First-principles data

CsTlSe (cesium thallium selenide) in No. 129 / r2SCAN / median of the optical transition energies 4.018 eV
MgC2 in P42/mnm, +1.6% biaxial strain in the (001) plane, other dimensions held / r2SCAN / median of the optical transition energies 7.143 eV / energy relative to the unstrained structure 4.793 meV/atom / mean in-plane stress (negative in compression) 3.709 GPa
antifluorite magnesium germanide in No. 225, +2% strain applied along the [001] axis / PBEsol / median of the optical transition energies 2.677 eV / energy relative to the unstrained structure 2.701 meV/atom / uniaxial stress (tension positive) 2.054 GPa
C5N4 in No. 161, (11-20)-plane biaxial strain: +3%, cell clamped out of plane / HSE06+BSE / median of the optical transition energies 10.56 eV